HSE predicts that In4AlGaP2As4 (Cm) (-1.5% biaxial strain in the (001) plane) has a frequency of the lowest Γ-point optical mode (negative values denote imaginary frequencies) of 46.61 cm-1. PET-OMat-S (machine-learned potential) gives B₂Mn₂Si (Cmmm, no. 65) a frequency of the lowest Γ-point optical mode (negative values denote imaginary frequencies) of 203.1 cm-1. GGA-PBEsol predicts that AgCd2GaO4 (Pmn21) has a frequency of the lowest Γ-point optical mode (negative values denote imaginary frequencies) of 38.52 cm-1. vdW-DF-C09 predicts that Mg₂Zr₃ (R3̄m, no. 166) has a frequency of the lowest Γ-point optical mode (negative values denote imaginary frequencies) of 96.59 cm-1. SG4 predicts that GaMgRu (Pmmm, no. 47) (+0.8% biaxial strain parallel to (100)) has a frequency of the lowest Γ-point optical mode (negative values denote imaginary frequencies) of 139.5 cm-1. PET-OMat-S (machine-learned potential) predicts that HgLi₂SeSnTe₃ (Cm, no. 8) has a frequency of the lowest Γ-point optical mode (negative values denote imaginary frequencies) of 30.68 cm-1. PET-OMat-S (machine-learned potential) gives InNiRhSc (F4̄3m, no. 216) a frequency of the lowest Γ-point optical mode (negative values denote imaginary frequencies) of 125.9 cm-1. PET-MAD-S 1.6 (machine-learned potential) predicts that AgZr3 (I4/mmm) has a frequency of the lowest Γ-point optical mode (negative values denote imaginary frequencies) of 88.46 cm-1. r2SCAN+D3(BJ) gives alpha-krypton difluoride (I4/mmm, no. 139) a frequency of the lowest Γ-point optical mode (negative values denote imaginary frequencies) of 133.8 cm-1. HISS predicts that CoNi₃ (Pm3̄m, no. 221) (using the Ni₃Sn cell parameters) (remark: doubtful: the run may have ended in a false, metastable or unconverged electronic or spin state) has a frequency of the lowest Γ-point optical mode (negative values denote imaginary frequencies) of 187.1 cm-1. r²SCAN gives Ba2LaNbO6 (C2/m) (-1% uniaxial strain along [010]) a frequency of the lowest Γ-point optical mode (negative values denote imaginary frequencies) of 58.30 cm-1, an ε_∞ (isotropic average) of 4.494 and a direction-averaged n(0) of 2.120. GGA-PBEsol gives RbBe2F5 (C2) a frequency of the lowest Γ-point optical mode (negative values denote imaginary frequencies) of 47.24 cm-1, an ε_∞ (isotropic average) of 1.883 and a direction-averaged n(0) of 1.372. Experiment gives RbBe2F5 (phase not stated) a refractive index of 1.332 (mean index). PET-OMat-S (machine-learned potential) predicts that V3Mo3Au2 (R32) (on the lattice of V3Mo3Ni2) has a frequency of the lowest Γ-point optical mode (negative values denote imaginary frequencies) of 97.58 cm-1. r2SCAN+D3(BJ) gives BiSbTe₅ (Cm, no. 8) (-3% [010] uniaxial strain, lateral dimensions fixed) a frequency of the lowest Γ-point optical mode (negative values denote imaginary frequencies) of 34.06 cm-1. MACE-MPA-0 (machine-learned potential) gives Ir2CuZn5 (I4/mmm) a frequency of the lowest Γ-point optical mode (negative values denote imaginary frequencies) of 55.50 cm-1. r²SCAN gives InMg₂N₄P (Pmn2₁, no. 31) a frequency of the lowest Γ-point optical mode (negative values denote imaginary frequencies) of 111.6 cm-1, an ε_∞ (isotropic average) of 4.693 and a direction-averaged n(0) of 2.166. r²SCAN gives CoCuNi (Imm2, no. 44) a frequency of the lowest Γ-point optical mode (negative values denote imaginary frequencies) of 140.9 cm-1. GGA-PBEsol predicts that Ga2AlPAs2 (Imm2) has a frequency of the lowest Γ-point optical mode (negative values denote imaginary frequencies) of 72.76 cm-1, a lattice thermal conductivity (κ_xx + κ_yy + κ_zz)/3 at 300 K of 27.62 W/(m K) and an average κ_L at 300 K (isotopically pure) of 28.11 W/(m K). MACE-MPA-0+D3(BJ) (machine-learned potential) gives Ba2ZnSeO6 (Fm-3m) a frequency of the lowest Γ-point optical mode (negative values denote imaginary frequencies) of 120.5 cm-1. GGA-PBEsol predicts that lithium thiophosphate (P4̄3m, no. 215) has a frequency of the lowest Γ-point optical mode (negative values denote imaginary frequencies) of 105.0 cm-1. SOGGA11 gives B3N2P (Imm2) (+1.2% biaxial strain in the (100) plane) a frequency of the lowest Γ-point optical mode (negative values denote imaginary frequencies) of 347.7 cm-1. r2SCAN+D3(BJ) gives C2N2 (Pbca) (at 1 GPa) a frequency of the lowest Γ-point optical mode (negative values denote imaginary frequencies) of 59.79 cm-1. GGA-PBEsol predicts that Ga2Al3As2Sb3 (R3m) (at 1.5 GPa) has a frequency of the lowest Γ-point optical mode (negative values denote imaginary frequencies) of 33.57 cm-1. rVV10 gives SnPt3Se8 (C2/m) a frequency of the lowest Γ-point optical mode (negative values denote imaginary frequencies) of 30.09 cm-1.